- MoAg (space group Amm2): r2SCAN density of states within about 0.2 eV of the Fermi level 0.601 states/eV per atom
- hexagonal Ti₃C₂Si (space group P6₃/mmc): r2SCAN phonon-limited resistivity at 300 K 19 μΩ cm; vs lab value: resistivity = 23 μΩ cm (300 K)